DFT results

1. trigonal Mg2ZnP2 in P3m1, #156: r2SCAN with independent particles and HSE06's gap, where absorption reaches 1 per μm (remark: by direct transitions alone, 0.70 eV above the indirect gap) photon energy at which absorption reaches 1 per μm 2.35 eV
2. rhombohedral K3Au3Sb2 in R-3m, #166: r2SCAN+rVV10 with independent particles and r2SCAN+rVV10's gap, where absorption reaches 1 per μm photon energy at which absorption reaches 1 per μm 1.14 eV
3. Cs4ZrTe3Se in P21/m: r2SCAN+rVV10 with independent particles and HSE06's gap, where absorption reaches 1 per μm (remark: by direct transitions alone, 0.09 eV above the indirect gap) photon energy at which absorption reaches 1 per μm 3.11 eV
4. MgCl2 in P-31m, gap: HSE06, wavelength: 589, thickness: 500: r2SCAN with independent particles and HSE06's gap, where absorption reaches 1 per μm photon energy at which absorption reaches 1 per μm 6.13 eV
5. monoclinic Cd2Br5(CN) in Cm, #8: r2SCAN+rVV10 with independent particles and HSE06's gap, where absorption reaches 1 per μm (remark: by direct transitions alone, 0.44 eV above the indirect gap) photon energy at which absorption reaches 1 per μm 3.09 eV
6. ThTeSe in Pnma: an independent-particle absorption spectrum (r2SCAN+rVV10, shifted to HSE06's gap) photon energy at which absorption reaches 1 per μm 1.59 eV, electronic permittivity by independent particles 11.23, spread of the onset of absorption between polarisations 0.09 eV, theoretical height of the onset of absorption above the band gap 1.06 eV
7. Hg8Sb3O4F15 in P-1: r2SCAN with independent particles and HSE06's gap, where absorption reaches 1 per μm (remark: 0.47 eV above the gap) photon energy at which absorption reaches 1 per μm 3.00 eV
8. monoclinic Hg2As3Br in C2/c, #15: an independent-particle absorption spectrum (r2SCAN+rVV10, shifted to HSE06's gap) (remark: by direct transitions alone, 0.39 eV above the indirect gap) photon energy at which absorption reaches 1 per μm 1.85 eV
9. trigonal TiS2 in P-3m1, #164, gap: HSE06, wavelength: 589, thickness: 500: r2SCAN with independent particles and HSE06's gap, where absorption reaches 1 per μm (remark: by direct transitions alone, 0.36 eV above the indirect gap) photon energy at which absorption reaches 1 per μm 1.20 eV
10. MgNiO3 in R-3, gap: own, wavelength: 589, thickness: 500: r2SCAN with independent particles and r2SCAN's gap, where absorption reaches 1 per μm (remark: by direct transitions alone, 0.10 eV above the indirect gap) photon energy at which absorption reaches 1 per μm 1.73 eV
11. cubic CsBaAs in F-43m, #216: r2SCAN+rVV10 with independent particles and HSE06's gap, where absorption reaches 1 per μm (remark: by direct transitions alone, 0.34 eV above the indirect gap) photon energy at which absorption reaches 1 per μm 1.67 eV
12. Tl2SBr6 in Fm-3m: r2SCAN+rVV10 with independent particles and r2SCAN+rVV10's gap, where absorption reaches 1 per μm (remark: by direct transitions alone, 0.36 eV above the indirect gap) photon energy at which absorption reaches 1 per μm 1.74 eV
13. orthorhombic YAgS2 in Pnma, #62: r2SCAN with independent particles and HSE06's gap, where absorption reaches 1 per μm photon energy at which absorption reaches 1 per μm 3.31 eV
14. monoclinic K3CuAu2As2 in C2/m, #12: r2SCAN+rVV10 with independent particles and HSE06's gap, where absorption reaches 1 per μm (remark: by direct transitions alone, 0.07 eV above the indirect gap) photon energy at which absorption reaches 1 per μm 1.46 eV
15. PbMoO4 in I41/amd, gap: own, wavelength: 589, thickness: 500: r2SCAN with independent particles and r2SCAN's gap, where absorption reaches 1 per μm photon energy at which absorption reaches 1 per μm 3.23 eV
16. orthorhombic InSBr in Pmmn, #59: r2SCAN+rVV10 with independent particles and HSE06's gap, where absorption reaches 1 per μm photon energy at which absorption reaches 1 per μm 3.21 eV